Q: What does r2SCAN give for Cs2(AsF6)Cl (space group R-3m)?
A: The formation energy is -2.56 eV per atom.

Task: estimate the r2SCAN result for Mg6PtAg (space group R-3m).
Answer: shear modulus 28.2 GPa, Young's modulus 74.1 GPa, Poisson ratio 0.31, density 5.07 g/cm³, hydrostatic bulk modulus 66.2 GPa and universal anisotropy index 6.6

Task: estimate the r2SCAN result for ZrMn10Si2 (space group P2_1).
Answer: plasma frequency 1.10 eV, rms Fermi velocity 1.01 ×10⁵ m/s, resistivity times mean free path 44.2 ×10⁻¹⁶ Ω m², lowest plasma frequency 0.97 eV, highest plasma frequency 1.21 eV and resistivity times mean free path along best axis 36.7 ×10⁻¹⁶ Ω m²

Task: estimate the r2SCAN result for NiUS3 (space group Pnma).
Answer: states at the Fermi level per eV per atom of its element (Ni 3d) 0.12, states at the Fermi level per eV per atom of its element (U 6d) 0.017, states at the Fermi level per eV per atom of its element (U 5f) 0.085 and states at the Fermi level per eV per atom of its element (S 3p) 0.028

Task: estimate the r2SCAN result for Nb2Ga3 (space group Fdd2).
Answer: elastic constant (C44) 79.6 GPa, elastic constant (C55) 87.3 GPa and elastic constant (C66) 79.5 GPa

Task: estimate the r2SCAN result for Hf2V3W (space group R-3m).
Answer: nearest neighbours (V–W) 2.57 Å and nearest neighbours (Hf–V) 3.00 Å

Task: estimate the r2SCAN result for CuIr2Te4 (space group Fd-3m).
Answer: colour CIELAB (L*) 71, colour CIELAB (a*) 2, colour CIELAB (b*) -5 and colour CIELAB (C*) 5

Q: What does r2SCAN give for Sc3CrC3 (space group Cmcm)?
A: The formation energy is -0.53 eV per atom.

Q: What does HSE06 give for MgV4O10·4H2O (space group P-1)?
A: The sizes of the largest moments within atomic spheres (V) is 0.69 μB.

Q: What does r2SCAN give for LaNi2SnSb (space group P4/nmm)?
A: The mean Bader charge (La) is 1.53 e, the mean Bader charge (Ni) is -0.48 e, the mean Bader charge (Sn) is -0.07 e and the mean Bader charge (Sb) is -0.49 e.

Task: estimate the r2SCAN result for Nb6Zn7 (space group R-3m).
Answer: nearest neighbours (Nb–Nb) 2.43 Å, nearest neighbours (Zn–Zn) 2.49 Å and nearest neighbours (Nb–Zn) 2.83 Å

Task: estimate the r2SCAN+rVV10 result for VSe4 (space group C2/c).
Answer: electron density of states mass 0.87 m_e, effective density of conduction states at 300 K 2.1e+19 per cm³, distance to the next conduction band of its spin 0.07 eV, hole mass 2.9 m_e, hole density of states mass 3.1 m_e and effective density of valence states at 300 K 1.4e+20 per cm³

Task: estimate the r2SCAN+rVV10 result for Rb2LiNpS4 (space group P2/m).
Answer: mean Bader charge (Rb) 0.79 e, mean Bader charge (Li) 0.91 e, mean Bader charge (Np) 2.04 e and mean Bader charge (S) -1.14 e

Task: estimate the r2SCAN result for Ta3Mo5 (space group R-3m).
Answer: bulk modulus 250 GPa

Q: What does r2SCAN+U give for RbPbCuF6 (space group Imma)?
A: The nearest neighbours (Cu–F) is 1.88 Å, the nearest neighbours (Pb–F) is 2.39 Å and the nearest neighbours (Rb–F) is 2.82 Å.

Q: What does r2SCAN+rVV10 give for KAlH4P4O14 (space group P-1)?
A: The elastic constant (C45) is -14.7 GPa, the elastic constant (C46) is 7.5 GPa and the elastic constant (C56) is 8.3 GPa.